cobalt disilicide (CoSi2) (space group Fm-3m, No. 225), cleavage fracture on a (111) plane decorated with Cu_Co substitutional defects, fluorite-type structure, 2.05 Cu per nm² (1 per 4 primitive surface cells), charge-neutral cell, cleaved between atomic planes 1.53 Å apart, Si-terminated on both sides
functional: r2SCAN+rVV10 on r2SCAN geometries
remark: not checked against measurements
change in relaxed ideal work of fracture per Cu atom (energy at the new surface minus that in the bulk, negative if embrittling): -0.42 eV
relative change in relaxed work of separation with respect to the pure crystal: -3.6 %
Griffith work of fracture after relaxation (both fracture surfaces together): 3.70 J/m^2